DFT results

Compound & Case & Theory & Remark & Result \\
\hline
4H-silicon carbide & Ge_Si-P_Si associate, 4H, Q = +1, Si–C bonds of 1.89–1.90 Å (4 bonds) at one Si site and 1.88–1.89 Å (4 bonds) at the other & DFT-r2SCAN & such values missed their lab check & initial-state chemical shift of the carbon 1s binding energy for one atom 1.1 Å from the centre of the defect, referenced to the perfect lattice 1.30 eV; ΔE_B(C 1s) relative to the perfect crystal (initial state, mean of 2 atoms 2.4 Å from the defect centre) 1.22 eV; ΔE_B(C 1s) relative to the perfect crystal (initial state, mean of 2 atoms 2.5 Å from the defect centre) 0.48 eV; ΔE_B(Si 2p) relative to the perfect crystal (initial state, mean of 2 atoms 2.7 Å from the defect centre) 0.45 eV; initial-state chemical shift of the carbon 1s binding energy for one atom 3.2 Å from the centre of the defect, referenced to the perfect lattice 1.17 eV; initial-state chemical shift of the carbon 1s binding energy for one atom 3.3 Å from the centre of the defect, referenced to the perfect lattice 0.50 eV \\
cubic diamond (carbon) & Al_C-As_C associate, q = +2 & DFT-r2SCAN & such values missed their lab check; one k-point can split like atoms by about 0.3 eV & carbon 1s initial-state core-level shift (CLS) in binding energy with respect to the pristine crystal, for the one atom with the lower value among 2 inequivalent types 1.8 Å from the center of the defect 0.86 eV; mean C 1s BE shift vs. defect-free bulk in the initial-state approximation (2 atoms 1.8 Å from the defect centre, higher-valued of 2 groups at this distance) 0.93 eV; ΔE_B(C 1s) relative to the perfect crystal (initial state, mean of 3 atoms 2.5 Å from the defect centre) 1.19 eV; ΔE_B(C 1s) relative to the perfect crystal (initial state, mean of 3 atoms 2.7 Å from the defect centre) 2.79 eV; ΔE_B(C 1s) relative to the perfect crystal (initial state, mean of 2 atoms 3.0 Å from the defect centre) 1.34 eV; ΔE_B(C 1s) relative to the perfect crystal (initial state, mean of 3 atoms 3.1 Å from the defect centre) 2.46 eV \\